First-principles data

compound & space group & theory & density of states N(E) averaged over approximately E$_F$ ± 0.2 eV [states/eV per atom] & Fermi-surface average of v$_F$ [10⁵ m/s] & electron spin polarization in an energy window around E$_F$ [%] & maximum site-projected spin moment [Bohr magnetons] \\
\hline
trigonal CoPtAsI & P3m1, no. 156 & GGA-PBE & 0.637 & 2.507 & -26.23 & 0.355 \\